1. baddeleyite-type hafnium dioxide, Ti_Hf–H_i complex, μ_tot(q = -2) = 1 μB, μ_tot(q = -3) = 2 μB: r2SCAN (remark: the pair isn't bound at some charges; one charge would lose its carrier to a band; the host also self-traps holes; such energies were too low in their lab check) vertical emission energy for radiative hole capture at charge state -3 3.82 eV